First-principles data

Compound	System	Method	Remark	ΔE$_B$(Zn 1s, initial state) with respect to the pristine-film Zn average [eV]	Initial-state Zn 1s core-level binding energy shift relative to the same atom in the defect-free structure [eV]
amorphous InGaZnO4 (cooled at 3 K/ps)	Zn atom (bonded to 4 O; 3.35 Å from the defect) at an O vacancy holding one H (charge +1; as H on metal; the missing O was bonded to 2 In and 1 Zn; nearest metals Zn at 2.1 Å, In at 2.1 Å, In at 2.1 Å, Ga at 3.0 Å and Zn at 3.5 Å)	r2SCAN meta-GGA	not checked against measurements; a learned potential made the glass; without the cell's charged background, about 0.2 eV higher per unit of positive charge; with the core hole its sign may differ	-0.08	-0.14
amorphous In-Zn oxide (In:Zn = 1:1)	Zn atom (neighbours O at 1.88, 1.92 and 1.95 Å; H at 1.67 Å; nearest metal Zn at 2.96 Å; 1.67 Å from the defect) at interstitial H (charge -1; as H on metal; nearest metals Zn at 1.7 Å, In at 1.8 Å, In at 3.1 Å, Zn at 3.1 Å and In at 3.3 Å)	r2SCAN meta-GGA	not checked against measurements; a learned potential made the glass; usually not the lowest form at this charge; includes a lasting rearrangement of the glass; without the cell's charged background, about 0.2 eV higher per unit of positive charge; with the core hole its sign may differ	0.12	0.52
amorphous indium gallium zinc oxide with an atomic ratio of In:Ga:Zn = 1:1:4	Zn atom (bonded to 4 O; 3.65 Å from the defect) at interstitial H (charge -1; as H on metal; nearest metals In at 1.8 Å, In at 2.0 Å, Zn at 3.0 Å, Zn at 3.0 Å and Zn at 3.2 Å)	r2SCAN meta-GGA	not checked against measurements; a learned potential made the glass; usually not the lowest form at this charge; includes a lasting rearrangement of the glass; without the cell's charged background, about 0.2 eV higher per unit of positive charge; with the core hole its sign may differ	0.56	0.01
amorphous ternary oxide containing indium and zinc in a mole ratio of 1 to 5	Zn atom (bonded to 4 O; 3.49 Å from the defect) at interstitial H (charge +1; as a hydroxyl; nearest metals Zn at 2.5 Å, Zn at 2.5 Å, Zn at 2.5 Å, Zn at 2.6 Å and Zn at 2.7 Å)	r2SCAN meta-GGA	not checked against measurements; a learned potential made the glass; without the cell's charged background, about 0.2 eV higher per unit of positive charge; with the core hole its sign may differ	0.24	0.03
amorphous In-Ga-Zn oxide (In:Ga:Zn = 1:3:6)	Zn atom (with a share of the trapped electrons; neighbours O at 1.90, 2.06 and 2.10 Å; nearest metal In at 2.58 Å; 5.87 Å from the defect) at an O vacancy holding one H (charge -1; as H on metal; the missing O was bonded to 1 In, 1 Ga and 1 Zn; nearest metals Ga at 2.1 Å, Zn at 2.3 Å, Zn at 3.1 Å, In at 3.4 Å and Zn at 3.5 Å)	r2SCAN meta-GGA	not checked against measurements; a learned potential made the glass; it may ionize in a larger cell; metals trap two of the electrons, and in HSE06 such forms are almost never as stable as charge +1; without the cell's charged background, about 0.2 eV higher per unit of positive charge; with the core hole its sign may differ	0.54	-0.07
amorphous indium gallium zinc oxide with an atomic ratio of In:Ga:Zn = 5:1:3	Zn atom (bonded to 5 O; 3.55 Å from the defect) at an O vacancy (charge 0; the missing O was bonded to 2 In, 1 Ga and 1 Zn; nearest metals Ga at 1.7 Å, Zn at 1.7 Å, In at 2.5 Å, In at 3.0 Å and Ga at 3.5 Å)	r2SCAN meta-GGA	not checked against measurements; a learned potential made the glass; with the core hole its sign may differ	-0.20	-0.23
amorphous indium gallium zinc oxide with an atomic ratio of In:Ga:Zn = 1:1:2	Zn atom (bonded to 4 O; 2.58 Å from the defect) at interstitial H (charge -1; as a hydroxyl; nearest metals Zn at 2.4 Å, Zn at 2.5 Å, Zn at 2.6 Å, In at 2.8 Å and Zn at 3.1 Å)	r2SCAN meta-GGA	not checked against measurements; a learned potential made the glass; it may ionize in a larger cell; metals trap two of the electrons, and in HSE06 such forms are almost never as stable as charge +1; without the cell's charged background, about 0.2 eV higher per unit of positive charge; with the core hole its sign may differ	0.17	-0.15
amorphous indium gallium zinc oxide with an atomic ratio of In:Ga:Zn = 5:1:6	Zn atom (bonded to 4 O; 1.82 Å from the defect) at an O vacancy (charge +2; the missing O was bonded to 1 In and 3 Zn; nearest metals Zn at 1.8 Å, Zn at 2.4 Å, Zn at 2.5 Å, Zn at 2.9 Å and In at 3.2 Å)	r2SCAN meta-GGA	not checked against measurements; a learned potential made the glass; without the cell's charged background, about 0.2 eV higher per unit of positive charge; with the core hole its sign may differ	0.27	0.26
amorphous indium gallium zinc oxide with an atomic ratio of In:Ga:Zn = 2:1:3	Zn atom (bonded to 4 O; 2.59 Å from the defect) at interstitial H (charge -1; as a hydroxyl; nearest metals Ga at 2.4 Å, Zn at 2.5 Å, Zn at 2.5 Å, In at 2.5 Å and Zn at 2.6 Å)	r2SCAN meta-GGA	not checked against measurements; a learned potential made the glass; it may ionize in a larger cell; metals trap two of the electrons, and in HSE06 such forms are almost never as stable as charge +1; includes a lasting rearrangement of the glass; without the cell's charged background, about 0.2 eV higher per unit of positive charge; with the core hole its sign may differ	0.00	0.11